Computed values

compound	symmetry	case	functional	result
TaNbS	P21/m	2 + 2 superlattice	HSE06+D3(BJ)	density of states within about 0.4 eV of the Fermi level 0.390 states/eV per atom
zincblende CoN	-	-	DFT (LDA)	density of states within about 0.4 eV of the Fermi level 0.711 states/eV per atom
YAgGe	P63/mmc, #194	-	r2SCAN+SOC	calculated band gap 0.0 eV
HfZrAl	C2/m, #12	SL with (m, n) = (2, 2)	DFT (r2SCAN)	calculated band gap 0.0 eV
Ta2MoFe	P4/mmm, #123	-	DFT (LDA)	formation energy -0.2 eV/atom
HfSnTe4	P3m1, #156	SL with (m, n) = (2, 2)	SOGGA	formation energy -0.4 eV/atom
AgAu	Pmma, #51	SL with (m, n) = (3, 3)	DFT (r2SCAN)	bulk modulus 124 GPa
CaCu2Sn2	C2/m, #12	-	hybrid DFT (HSE06)	volume 22 Å³/atom